Computed values

Task: estimate the rev-vdW-DF2 result for a substitutional Ta impurity at a lattice site 4.4 Å beneath the (110) surface of W (remark: this method missed its lab check on pure metals).
Answer: formation energy of substitutional Ta on the W site (referenced to the elemental solids) -0.49 eV

Task: estimate the transition-state theory on HSE06-D3(BJ)//r²SCAN+rVV10 result for the reaction O-Hf(C5H5)(NMe2)2* + NH2 → O-Hf(C5H5)(NMe2)(NMeCH2)* + NH3 (hydrogen abstraction by a radical; following O-H* + HfCp(NMe2)3 → O-Hf(C5H5)(NMe2)2* + HNMe2; the grafted Hf is bonded to one O of the surface) on α-cristobalite SiO2(101) terminated by 4.9 non-geminal single silanol groups per nm² (A = 1.63 nm² per surface cell) (remark: not checked against measurements; depends on whether the radical takes a hydrogen bond).
Answer: common logarithm of the barrier-crossing frequency per free site, in s⁻¹, from the gas at 1 Torr and 100 °C 3.8, common logarithm of the barrier-crossing frequency per free site, in s⁻¹, from the gas at 1 Torr and 200 °C 3.7, common logarithm of the barrier-crossing frequency per free site, in s⁻¹, from the gas at 1 Torr and 300 °C 3.6, common logarithm of the barrier-crossing frequency per free site, in s⁻¹, from the gas at 1 Torr and 400 °C 3.6 and log₁₀ of the first-order rate constant for reaction from the adsorbed state, in s⁻¹, at 100 °C 11.3

Task: estimate the CCSD(T)//ωB97X-D3(BJ) result for dissociative ionization of gaseous SiF(OH)2 into Si(OH)2 + F⁺ + 2 e⁻ by electron impact (remark: not checked against measurements).
Answer: reaction threshold energy from thermochemistry at 0 K 21.87 eV

Q: What does TASK give for V_O–2H complex near the interface of a-HfO2 on a-InGa3Zn2O8 (a-HfO2 side of interface 1, d = 1.0 Å) (remark: one site in one model; the passivant doesn't stay bonded at the defect; includes a wider rearrangement of the stack; the same calculation in HSE06 missed its lab check)?
A: The +4/+2 trap level above the valence band edge of amorphous InGa3Zn2O8 is 1.87 eV.

Task: estimate the r²SCAN+rVV10 result for the reaction B-O + HF → B-F + H-O of one molecule with one B-O bond in borophosphosilicate glass with a 3:2:14 molar ratio of boron to phosphorus to silicon (model composition Si28B6P4O75) (at one 1.35 Å bond picked for a low product, with the attacked B bonded to 3 O, and the leaving O to 1 B and 1 Si at an angle of 134° to the bond, before the molecule comes) (remark: the glass is a bond-switching model).
Answer: attacked-B Bader charge 2.44 e and q_Bader(leaving O) -1.61 e

Q: What does PBE0-D3(BJ)//ωB97X-D3(BJ) give for the gas-phase dissociation Ta(SiCl3)Cl4 → Ta(SiCl3)Cl3 + Cl (remark: not checked against measurements)?
A: The bond dissociation energy at 0 K is 3.76 eV.

Q: What does r²SCAN+rVV10 give for the reaction Si-O + NH3 → Si-NH2 + H-O of one molecule with one Si-O bond in Si2N2O glass (transition state for one representative 1.61 Å bond, attacked Si coordinated to 3 O and 1 N, leaving O coordinated to 2 Si at 122° to that bond) (remark: a learned potential made the glass; the attacked bond doesn't fully break)?
A: The imaginary frequency ν‡ with the rest of the glass network frozen is 485 cm^-1, the Si(attacked)–O(leaving) distance is 1.75 Å, the distance from the molecule-derived N to the attacked Si site is 1.92 Å, the d(N_molecule–H_transferred) is 1.63 Å and the distance between the leaving O and the transferred H is 1.05 Å.

Q: What does HSE06//r²SCAN+rVV10 give for hydroxylated bixbyite In2O3(111) (3.4 bridging OH/nm²) after adsorption of 4.5 HCl/nm² (surface area of 1.78 nm² per cell) (remark: a rebuilt layer, which a real surface needn't reach)?
A: The valence band maximum of the slab's upper half relative to vacuum is -8.12 eV and the E_LUMO − E_vac for the upper half of the slab is -4.39 eV.

Task: estimate the DD-PBE0 on r²SCAN+rVV10 geometries result for perovskite CaTiO3 with 2 Zr for Ti in 8 formula units (one quasi-random cell, stress-free, space group P21) (remark: not checked against measurements; functionals give different space groups).
Answer: computed E_gap 4.2 eV

Q: What does HSE06 give for N on O's site next to interstitial H in beta-Ga2O3 [C2/m] (charge +1, spin 1/2, on the O site with 3 Ga at a mean 1.87 Å, about C1 symmetry, nucleus: Ga with 4 O at 1.81 to 1.88 Å, 3.4 Å from the atom with the most spin) (remark: this charge is never the stable one; the isotropic part lacks core polarization)?
A: The ⁶⁹Ga isotropic hyperfine coupling is -6.59 MHz and the axial hyperfine coupling constant b of ⁶⁹Ga (with A∥ = a + 2b) is 0.38 MHz.

Q: What does rev-vdW-DF2 give for the reaction Rh(acac)3* → Rh(CH3C(O)CHC(CH2)O)(acac)2* + H* on Rh(111) precovered with 3.8 NH per nm² (1.57 nm² cell, acac: acetylacetonate) (remark: this method missed its lab check on clean surfaces' barriers; any barrier to entering the layer is left out)?
A: The apparent activation energy relative to the gas-phase reactant is -0.93 eV.

Task: estimate the harmonic transition-state theory on RPBE//rev-vdW-DF2 result for the reaction CCN* → C2* + N* on Al/Co-terminated CoAl(110).
Answer: log10 of the forward rate constant in s⁻¹ at 200 °C -7.9, log10 of the forward rate constant in s⁻¹ at 300 °C -4.5 and log10 of the forward rate constant in s⁻¹ at 400 °C -2.1

Q: What does rev-vdW-DF2//r²SCAN+rVV10 give for the etch step (*Ge)2(*SiCl)GeCl + HCl(g) → (*Ge)2GeCl2 + *SiHCl (HCl breaking the Ge-Si dimer bond) on Si0.5Ge0.5(100)-(2×1), with one Cl on each dimer atom (at the Ge that starts bonded to Cl at 2.16, Ge at 2.44, Ge at 2.45 and Si at 2.47 Å, whose 2.47 Å bond breaks, 1.22 nm² cell) (remark: not checked against measurements; one random arrangement of the alloy)?
A: The E_ads = E(surface + reactant) − E(surface) − E(reactant) is -0.16 eV and the reaction energy from separated reactants to product is 0.12 eV.

Q: What does r²SCAN+rVV10 give for the 180° domain wall on (010) in polar orthorhombic (Pca21) Zr0.929Si0.071O2 (with the tetragonal pattern reversed and the polar layers in register, which is locally Pbca, one random arrangement of 168 sites)?
A: The ⟨d(Zr)⟩ in the domain interior is 2.165 Å, the ⟨d(Si)⟩ in the domain interior is 1.761 Å and the average zirconium bond length at the domain wall is 2.161 Å.

Q: What does rev-vdW-DF2 give for the band of the bend of SiH bonded to C and two Si (the 3rd highest in wavenumber of 3 such; one mode per cell) at the reacting site after the step Si2H6(g) → Si2H5* + H* (at the two atoms of one dimer (bare Si and bare C)) on adsorbate-free Si(001)-(2x1) (in-plane cell area of 2.4 nm²) (remark: the product may have lower forms)?
A: The harmonic frequency is 589 cm^-1.

Q: What does r²SCAN-D4//ωB97X-D3(BJ) give for the gas-phase dissociative electron attachment e⁻ + WCl5(OMe2) → WCl4(OMe2)⁻ + Cl (remark: not checked against measurements)?
A: The reaction threshold energy from thermochemistry at 0 K is 1.22 eV.